Computed values

Nb at the Σ5 (001) twist boundary in body-centred cubic Mo, one solute atom per 0.99 nm² by DFT-r2SCAN (remark: this method missed its lab check) => solute segregation energy to the lowest-energy site from a substitutional site in bulk Mo (negative if bound) -0.16 eV